{"compound": "zinc-blende boron phosphide", "space_group": "F4̄3m", "system": "interstitial Si atom (Siᵢ)", "method": "r²SCAN", "minimum Si–B interatomic distance in charge state 0 [Å]": 1.87}